Calculated properties

DFT-r2SCAN predicts that La interstitial in a-Si3N4 (charge +3, mean over cells' lowest sites) (remark: this method missed its lab check; a learned potential made the glass; the guest binds to a flaw of the glass in some cells) has a first-neighbour distance of the La atom of 2.34 angstrom.